* Cs₂PbF₆ in P3̄m1, no. 164: DFT (LDA) computed band-gap energy 3.79 eV
* β-silver gallium oxide (100), 8.2 Å film: hybrid DFT (HSE06) computed band-gap energy 1.67 eV; vs observed: bulk AgGaO2 (β, cristobalite structure, Pna21): band gap = 2.18 eV